Simulation summary

We ran r2SCAN+rVV10 on Pb5Bi4Ge2Te13 (P-1) and found that its heat of formation is -0.28 eV/atom. When a (100) slab of orthorhombic Ag3TaS4 (Pnma) is calculated with r2SCAN+rVV10, the surface energy σ is 0.24 J/m². When orthorhombic Cu2ZnSnSe2S2 (Fmm2) is calculated with r2SCAN, the heat of formation is -0.52 eV/atom. We ran r2SCAN+rVV10 on monoclinic In2Al2SnTe4 (C2) (temperature: 300) and found that its max. principal κL (300 K, BTE, r2SCAN) is 4.32 W/mK, its directionally averaged lattice thermal conductivity κl at 300 K for a monoisotopic composition (Peierls–Boltzmann equation, r2SCAN) is 3.74 W/mK, its four-phonon contribution to the total scattering rate of heat-carrying phonons at 300 K (BTE, r2SCAN) is 8.0 %, its phonon mean free path at 50% cumulative lattice thermal conductivity at 300 K (BTE, r2SCAN) is 137.5 nm, its a-axis lattice thermal conductivity at 300 K (r2SCAN, phonon BTE) is 4.08 W/mK and its phonon thermal conductivity along b at 300 K from r²SCAN Boltzmann transport calculations is 3.19 W/mK. When BiGaO2 (R-3m) is calculated with r2SCAN, the second-largest principal plasma energy ħω_p as a fraction of the largest is 1, the flat-surface absorptance averaged over the solar spectrum is 37 %, the visible light transmission (VLT) at 10 nm film thickness is 64 %, the localised surface plasmon Q factor (−ε1/ε2) for 633 nm light is 2.43, the optical reflectivity at a wavelength of 633 nm is 62 % and the polarization contrast in reflectance at 633 nm is 72 points. When a (21-31) slab of rhombohedral Rb3Mo2N5 (R-3c) is calculated with r2SCAN, the surface energy σ is 0.86 J/m². When CrO2 (rutile, P42/mnm) is measured, the saturation magnetisation is 0.647 T (293 K). We ran r2SCAN on orthorhombic CrO2 (Pnma) and found that its site magnetic moment (max.) is 1.80 μ_B, its net magnetization is 0.75 T, its absolute spin polarisation at the Fermi level is 100 % and its energy by which FM order is favored over the best competing order is 54 meV per magnetic atom. We ran r2SCAN on a (211) slab of δ-NiIn (non-spin-polarized) and found that its surface energy σ is 1.14 J/m². We ran r2SCAN on the (211) surface of rock-salt MnN (Fm-3m) and found that its WF is 4.71 eV. We ran r2SCAN+rVV10 on CuAsTeSe (C2/m) and found that its K0 is 38 GPa. We ran r2SCAN+DMFT at 600 K on tetragonal Sr3Ni2O6 (I4/mmm) and found that its relative change in ρ at one-tenth of the assumed scattering rate is 21 %, its κe(600 K) from paramagnetic DMFT is 2.7 W/mK and its paramagnetic-state power factor at 600 K from dynamical mean-field theory is 0.0 μW/(cm K²). When Rh2Ir (Immm) is calculated with r2SCAN, from the Fermi surface, the mean plasma frequency is 8.41 eV. We ran r2SCAN+rVV10 on a (100) slab of orthorhombic GeRuSe (Pmn21) and found that its surface energy σ is 1.46 J/m². We ran Boltzmann equation in r2SCAN on orthorhombic VF2 (Pbca) (temperature: 300) (remark: without scattering by spins) and found that its κl,avg at T = 300 K (r²SCAN) is 8.87 W/mK, its r2SCAN BTE phonon thermal conductivity κph in the direction of poorest heat conduction at 300 K is 7.35 W/mK and its max/min LTC anisotropy at 300 K (DFT-r2SCAN + BTE) is 1.37. We ran r2SCAN+rVV10 on tetragonal Zn2AuInSn2Te8 (P-4) and found that its computed electronic band gap is 0.54 eV. We ran r2SCAN+rVV10 on the (310) surface of thiospinel CoRh2S4 (Fd-3m) and found that its surface energy σ is 1.39 J/m². When GeSi2Se6 (C2/c) is calculated with HSEsol, the computed lowest direct bandgap is 2.07 eV, the computed band gap with SOC is 2.07 eV, the ρ is 4.33 g cm⁻³ and the energy above the convex hull of competing phases is 70 meV atom⁻¹. We ran r2SCAN+rVV10 on the (11-23) surface of HfTaAs2 (P-6m2) and found that its WF is 4.07 eV. We ran B3LYP on Ti9Sn4O26 (C2/m) and found that its computed lowest direct bandgap is 4.06 eV, its computed band gap with SOC is 4.07 eV, its ρ is 4.69 g cm⁻³ and its energy above the convex hull of competing phases is 79 meV atom⁻¹. We ran r2SCAN+rVV10, from the optical spectrum on triclinic Sr3Ag8TiNb3O13 (P-1) (wavelength: 633, thickness: 10) and found that its plasma frequency of the conduction electrons is 3.26 eV. When AgI (P63mc) is measured, the formation enthalpy is -62 kJ/mol (hexagonal, 298 K). We ran r2SCAN on beta-AgI and found that its heat of formation is -0.31 eV/atom. When CoHf2NbS6 (R-3) is calculated with r2SCAN, the computed electronic band gap is 0.00 eV. We ran r2SCAN on orthorhombic NdWN3 (Pna21) (temperature: 300) and found that its max. principal κL (300 K, BTE, r2SCAN) is 6.85 W/mK, its directionally averaged lattice thermal conductivity κl at 300 K for a monoisotopic composition (Peierls–Boltzmann equation, r2SCAN) is 6.09 W/mK, its four-phonon contribution to the total scattering rate of heat-carrying phonons at 300 K (BTE, r2SCAN) is 4.2 %, its phonon mean free path at 50% cumulative lattice thermal conductivity at 300 K (BTE, r2SCAN) is 35.3 nm, its a-axis lattice thermal conductivity at 300 K (r2SCAN, phonon BTE) is 5.51 W/mK and its phonon thermal conductivity along b at 300 K from r²SCAN Boltzmann transport calculations is 6.85 W/mK. When hexagonal Ta2MoC3 (P63/mmc) is calculated with r2SCAN, the K0 is 343 GPa.